the product complex of the gas-phase ligand exchange SnCl2 + Zn(C2H5)2 → Sn(C2H5)Cl + Zn(C2H5)Cl, singlet; ωB97X-D3(BJ); ΔS(298 K, 1 bar) relative to separated reactants: -172.8 J/(mol K); length of the additional Cl-Zn bond between the two reactants: 2.34 Å; Cl-Zn Mayer bond order (extra bond between the reactants): 0.52; sum of Hirshfeld charges on the atoms of the first reactant: -0.09 e